Compound & System & Functional & Remark & Result \\
\hline
amorphous multicomponent oxide with In, Ga and Zn cations in a mole ratio of 3:1:1 & O atom (neighbours Ga at 1.98 Å (which has 4 O), In at 2.05 Å (4 O), In at 2.06 Å (5 O), Zn at 2.11 Å (4 O); 1.87 Å from the defect) at an O vacancy (charge +2; the missing O was bonded to 3 In and 1 Zn; nearest metals Zn at 2.1 Å, In at 2.3 Å, In at 2.4 Å, In at 2.6 Å and Ga at 3.8 Å), convolved with a 1 eV broadening function, energies calibrated on the observed peak of ZnO & r²SCAN with half a core hole & not checked against measurements; a learned potential made the glass & X-ray absorption cross-section σ at O K-edge peak 1 of 2 1.10 Mb; σ_peak (O K-edge, 2nd of 2 peaks) 1.11 Mb \\
amorphous In-Ga-Zn oxide (In:Ga:Zn = 1:4:1) & O atom (neighbours Ga at 1.90 Å (which has 4 O), Ga at 1.93 Å (5 O), Ga at 2.01 Å (5 O), Zn at 2.05 Å (4 O); 2.34 Å from the defect) at an O vacancy (charge 0; the missing O was bonded to 1 In, 1 Ga and 2 Zn; nearest metals Zn at 1.7 Å, In at 1.7 Å, Zn at 1.8 Å, Ga at 2.4 Å and Ga at 3.6 Å), 1 eV broadening, energy scale calibrated to ZnO's measured peak & r²SCAN with a full core hole & not checked against measurements; a learned potential made the glass & X-ray absorption cross-section σ at O K-edge peak 1 of 3 1.55 Mb; σ_peak (O K-edge, 2nd of 3 peaks) 0.56 Mb; O K-edge XANES peak cross-section (peak 3 of 3) 0.55 Mb \\
amorphous In-Ga oxide (In:Ga = 1:2) & O atom (neighbours Ga at 1.94 Å (which has 5 O), Ga at 2.03 Å (6 O), In at 2.16 Å (5 O), In at 2.36 Å (6 O)), defect-free, quenched sample 7, 1 eV broadening, energy scale calibrated to ZnO's measured peak & r²SCAN with half a core hole & not checked against measurements; a learned potential made the glass & X-ray absorption cross-section σ at O K-edge peak 1 of 4 1.09 Mb; σ_peak (O K-edge, 2nd of 4 peaks) 0.93 Mb; O K-edge XANES peak cross-section (peak 3 of 4) 0.79 Mb; cross section at the 4th of 4 maxima in the O K-edge XANES 0.34 Mb \\
a-In-Zn-O (cation ratio In:Zn = 1:2) & O atom (of a hydroxyl; neighbours Zn at 2.03 Å (which has 5 O), Zn at 2.05 Å (4 O), In at 2.26 Å (6 O); H at 0.969 Å; 0.97 Å from the defect) at interstitial H (charge +1; as a hydroxyl; nearest metals Zn at 2.4 Å, Zn at 2.4 Å, Zn at 2.5 Å, Zn at 2.6 Å and In at 2.8 Å), convolved with a 1 eV broadening function, energies calibrated on the observed peak of ZnO & LAK with a full core hole on r²SCAN geometries & not checked against measurements; a learned potential made the glass & X-ray absorption cross-section σ at O K-edge peak 1 of 3 0.94 Mb; σ_peak (O K-edge, 2nd of 3 peaks) 0.95 Mb; O K-edge XANES peak cross-section (peak 3 of 3) 1.19 Mb \\